{"formula": "H-saturated Si(100)-2×1 (two H per dimer, one on each Si)", "case": "band of the Si-Cl stretch of Cl bonded to Si (mixed with the Si-Si stretch of Si bonded to three Cl and Si; one mode per cell) at the reacting site after the step Si-H* + SiCl4 → Si-SiCl3* + HCl, supercell cross-section 1.2 nm²", "xc": "DFT (PBEsol)", "remark": "the product may have lower forms", "mean internuclear distance r of the bonds taking part in the stretch [Å]": 2.058}
{"formula": "amorphous SiO2 with a surface OH density of 4.1 nm⁻²", "case": "band of the O-C stretch of CH3 bonded to O (mixed with the skeletal bend at Si bonded to C and three O; Si-O stretch of O bonded to C and Si; the higher in wavenumber of 2 such; one mode per cell) at the reacting site after the step O-H* + SiPh(OMe)3 → O-SiPh(OMe)2* + MeOH, supercell cross-section 1.5 nm²", "xc": "DFT (PBEsol)", "remark": "one small patch, and a learned potential made the glass; the product may have lower forms", "mean internuclear distance r of the bonds taking part in the stretch [Å]": 1.423}
{"formula": "hydroxylated monoclinic HfO2(-111), with 2.3 terminal OH and 2.3 bridging OH per nm²", "case": "band of the antisymmetric Hf-O stretch of O bonded to two Hf (mixed with the antisymmetric Hf-O stretch of O bonded to three Hf; one mode per cell) at the reacting site after the step O-H* + O-HfCl3* → (O)2HfCl2* + HCl (earlier: HfCl4 binds at O-H and loses Cl as HCl), 1.3 nm² cell", "xc": "rev-vdW-DF2", "remark": "the product may have lower forms", "mean internuclear distance r of the bonds taking part in the stretch [Å]": 1.907}
{"formula": "Ge(100)-(2×1) surface made up of H–Ge–Ge–OH dimers with all OH groups on one side of the row", "case": "band of the Ge-O stretch of O bonded to Ge and Si (mixed with the Si-O stretch of O bonded to Ge and Si; one mode per cell) at the reacting site after the step O-H* + SiMe3(NMe2) → O-SiMe3* + HNMe2, supercell cross-section 1.3 nm²", "xc": "r²SCAN+rVV10", "remark": "the product may have lower forms", "mean internuclear distance r of the bonds taking part in the stretch [Å]": 1.798, "bond-parallel Cartesian force constant k∥ between the two bonded atoms [eV/Å²]": 17.8, "share of the assigned vibration in the band [%]": 48}
{"formula": "(0001) surface of β-Si3N4 bearing 6.0 NH2 and 6.0 NH per square nanometer", "case": "band of the symmetric C-H stretch of CH3 bonded to Si (2 modes per cell) at the reacting site after the step N-H* + SiMe3(NMe2) → N-SiMe2(NMe2)* + CH4, supercell cross-section 1.5 nm²", "xc": "DFT (PBEsol)", "remark": "the product may have lower forms", "mean internuclear distance r of the bonds taking part in the stretch [Å]": 1.104}
{"formula": "GaN(0001), with OH on three in four of the top Ga atoms and H2O on the rest", "case": "band of the O-H stretch of OH bonded to Ga (3 modes per cell), 1.0 nm² cell", "xc": "r²SCAN+rVV10", "remark": "the slab has an unscreened polarization field", "mean internuclear distance r of the bonds taking part in the stretch [Å]": 0.965, "bond-parallel Cartesian force constant k∥ between the two bonded atoms [eV/Å²]": 48.6}
{"formula": "α-Al2O3(0001) (hydroxylated, bridging OH: 15.3 nm⁻²)", "case": "band of the O-H stretch of OH bonded to two Al (the lower in wavenumber of 2 such; 4 modes per cell) at the reacting site before the step O-H* + HfI4 → O-HfI3* + HI, supercell cross-section 1.4 nm²", "xc": "DFT (PBEsol)", "mean internuclear distance r of the bonds taking part in the stretch [Å]": 0.973}